{"compound": "Ga2In≡As• dangling-bond center near the Al2O3/In0.5Ga0.5As(110) interface", "system": "1.0 Å into the In0.5Ga0.5As from interface 1, the upper (110) face of In0.5Ga0.5As against Al2O3, total charge 0, reaction: among the atoms of As• + HCl, a step that breaks As-Ga, Al-O, Al-O, Al-O, Al-Cl and O-H and forms As-Cl, Ga-O, Al-O, Al-H, O-Al, Al-O and Al-H", "method": "RPBE", "remark": "one path at one site in one model; a more direct path may be much lower; may include a change elsewhere in the stack; not checked against measurements", "apparent reaction barrier measured from the isolated neutral dangling bond and gaseous HCl [eV]": 3.28}